amorphous HfO2 surface with an OH density of 6.7 nm⁻², reaction O-H* + HfCp(NMe2)3 → O-Hf(C5H5)(NMe2)2* + HNMe2 (HfCp(NMe2)3 = (cyclopentadienyl)tris(dimethylamido)hafnium) at a full inhibitor layer of aniline (bound by aniline + OH* → C6H6N* + H2O; 4.2 per nm²), 1.19 nm² cell by r²SCAN+rVV10 (remark: not checked against measurements; a spectator ligand has slipped on or left its metal; a surface atom is drawn up, over an unknown barrier; one patch of a glass that a learned potential made) => reaction energy to the adsorbed products, relative to the separated reactants 0.95 eV
the gas-phase dissociative electron attachment e⁻ + TiF4(CO) → TiF3(CO) + F⁻ by ωB97M-V//ωB97X-D3(BJ) (remark: not checked against measurements) => reaction threshold energy from thermochemistry at 0 K 2.07 eV